Simulation summary

- Au (Fm-3m), freestanding (100) thin film (t = 3.1 nm), 15 atomic layers: PBEsol on rescaled r²SCAN geometries (remark: this method missed its lab check on elements' work functions) work function 5.19 eV
- pseudomorphic Ta on Re(0001), 2 monolayers: r²SCAN+rVV10 work function 5.40 eV, d_min between first-ML atoms and substrate Re 2.78 angstrom, average Bader charge of the first-layer atoms 0.32 e, top-layer spin magnetic moment per atom (Hirshfeld, absolute value) 0.00 μB, surface-layer d-band centre with respect to the Fermi level 1.08 eV
- one Re atom on a free-standing graphene monolayer with a divacancy and 4 substitutional N at its rim, where it lands, in a periodic sheet of 70 atoms: r²SCAN+rVV10 work function on the adatom side of the sheet 4.08 eV
- CH3 adsorbed on Hf/N-terminated HfN(100), 1.03 nm² cell: rev-vdW-DF2 (remark: the surface itself rearranges; at best metastable in rev-vdW-DF2; a forced packing, past saturation; the program warned about an electronic state) Φ at 13.6 adsorbates per nm² 4.19 eV, average Bader charge per adsorbate at a coverage of 13.6 nm⁻² -0.39 e
- NiSi (Pnma), freestanding (010) thin film (t = 1.84 nm), 11 atomic layers, with 3.5 F atoms/nm² adsorbed in an ordered layer on the top face: DFT (r2SCAN) (remark: this method missed its lab check on elements' work functions) electron work function W, mean of the top and bottom sides 5.09 eV
- one Na atom on a free-standing 1H-NbS2 monolayer with a top-bottom S vacancy pair at the closest possible separation, where it lands, in a periodic sheet of 46 atoms: rev-vdW-DF2 work function on the adatom side of the sheet 5.19 eV
- NO adlayer on the Si-terminated TaSi2 (10-12) facet, 1.53 nm² cell: rev-vdW-DF2 (remark: the surface itself rearranges; at best metastable in rev-vdW-DF2) Φ at 5.2 adsorbates per nm² 5.55 eV, average Bader charge per adsorbate at a coverage of 5.2 nm⁻² -1.74 e, Φ at 6.5 adsorbates per nm² 5.98 eV, average Bader charge per adsorbate at a coverage of 6.5 nm⁻² -1.84 e, Φ at 9.2 adsorbates per nm² 5.97 eV, average Bader charge per adsorbate at a coverage of 9.2 nm⁻² -1.66 e
- Rh(111) substrate with a pseudomorphic Pt coating, 3 monolayers: r²SCAN+rVV10 (remark: the slab's magnetism may be an artefact) work function 5.93 eV, d_min between first-ML atoms and substrate Rh 2.75 angstrom, average Bader charge of the first-layer atoms -0.08 e, top-layer spin magnetic moment per atom (Hirshfeld, absolute value) 0.00 μB, surface-layer d-band centre with respect to the Fermi level -2.47 eV
- single Rh atom on a pristine graphene monolayer without a substrate, where it lands, in a periodic sheet of 72 atoms: r²SCAN+rVV10 work function on the adatom side of the sheet 3.91 eV
- TaP (I41md), suspended 1.2 nm diameter [100]-oriented nanowire, 24 atoms per repeat, as Ta12P12: DFT (r2SCAN) (remark: this method missed its lab check on elements' work functions; magnetic here, unlike the bulk, perhaps spuriously; not relaxed again in its lowest spin state) work function 4.48 eV
- layer of C(ads) on Si-terminated C49-TiSi2(021) (axis convention a < c < b), 1.36 nm² cell: rev-vdW-DF2 (remark: the surface itself rearranges; lies above a mixture of thinner and denser layers in rev-vdW-DF2) Φ at 8.1 adsorbates per nm² 4.61 eV, average Bader charge per adsorbate at a coverage of 8.1 nm⁻² -2.21 e
- an adlayer of CH3O on Si-terminated Mo5Si3(110), 1.01 nm² cell: rev-vdW-DF2 Φ at 1.0 adsorbates per nm² 4.54 eV, average Bader charge per adsorbate at a coverage of 1.0 nm⁻² -0.56 e, Φ at 2.0 adsorbates per nm² 4.25 eV, average Bader charge per adsorbate at a coverage of 2.0 nm⁻² -0.56 e, Φ at 3.0 adsorbates per nm² 3.99 eV, average Bader charge per adsorbate at a coverage of 3.0 nm⁻² -0.57 e